First-principles data

ωB97M-V//ωB97X-D3(BJ) gives gaseous TiS (name: titanium monosulfide) a weight of Ti-centered 4s orbitals in the vertical-ionization hole orbital of 62 %, a weight of Ti-centered 3d orbitals in the vertical-ionization hole orbital of 32 % and an rms radius of the hole orbital for vertical ionization of 1.7 Å.
ωB97M-V//ωB97X-D3(BJ) gives gaseous Ti(NMe2) (name: (dimethylamido)titanium) (remark: a ground state's spin is unsure) a weight of Ti-centered 4s orbitals in the vertical-ionization hole orbital of 83 %, a weight of Ti-centered 3d orbitals in the vertical-ionization hole orbital of 9 %, a weight of the vertical-ionisation hole orbital outside the span of the occupied free-atom shells of 7 % and an rms radius of the hole orbital for vertical ionization of 2.0 Å.
ωB97M-V//ωB97X-D3(BJ) gives gaseous Ti(OtBu) (name: (tert-butoxo)titanium) (remark: a ground state's spin is unsure) a weight of Ti-centered 4s orbitals in the vertical-ionization hole orbital of 83 %, a weight of Ti-centered 3d orbitals in the vertical-ionization hole orbital of 11 %, a weight of the vertical-ionisation hole orbital outside the span of the occupied free-atom shells of 5 % and an rms radius of the hole orbital for vertical ionization of 2.0 Å.